crystal & space group & case & functional & remark & total magnetic moment per atom [μ_B/atom] \\
\hline
Ru₂Co₃Ni₂(11-20) slab & R3m & 6.4 Å thick film & BEEF-vdW & - & 0.99 \\
EuZn₂Ga₂ & P4/nmm & - & r²SCAN & - & 1.38 \\
Ti2NbPt3 & Imma & (001) surface, 17.7 Å film & r²SCAN & - & 0.17 \\
TiCoNiCu & P4mm & - & AM05 & - & 0.02 \\
SrCo2Sb2 & I4/mmm & (101) surface, 8.0 Å film & r²SCAN & - & 0.68 \\
NdH2O2Cl & P21/m & - & TASK & - & 0.50 \\
TiMn₂O₆(10-10) slab & P-31m & 16.5 Å thick film & PBEsol & not the ground state & 0.67 \\
MoCo₃(100) slab & Pmmn & 6.0 Å thick film & optB88-vdW & - & 0.50 \\
RbNiInCl₆ & P312 & - & r²SCAN & - & 0.22 \\
VFe4Pt5 & P4/mmm & (110) surface, 7.6 Å film & r²SCAN & doubtful & 1.63 \\
Y₂Co₂Ga & C2/c & - & vdW-DF-cx & - & 0.10 \\
Fe2PtPdNi2 & P4/mmm & (101) surface, 10.2 Å film & LDA & - & 1.30 \\
MgYCo4 & F-43m & - & r²SCAN & - & 0.92 \\
Ti₂Cr₂CN₃ & R-3m & - & HSE06 & - & 0.61 \\
AmOCl(100) slab & P4/nmm & 9.9 Å thick film & r²SCAN & - & 2.00 \\
Sm₂BiO₂(101) slab & I4/mmm & 3.8 Å thick film & PBEsol & - & 2.01 \\